DFT results

K2NaMnF6 (I4/mmm) | r2SCAN+U | density 3.15 g/cm³ | energy above competing phases -30 meV/atom
Cs2MnCl6 (Fm-3m) | r2SCAN+U | density 3.24 g/cm³ | energy above competing phases -45 meV/atom
trigonal RbScW2O8 (rubidium scandium double tungstate) (#164) | DFT (r2SCAN) | density 4.68 g/cm³ | energy above competing phases 6 meV/atom | cohesive energy 6.31 eV/atom
monoclinic lanthanum nickel vanadium oxide (La2NiVO6) (#14) | r2SCAN+U | density 6.72 g/cm³ | energy above competing phases 1 meV/atom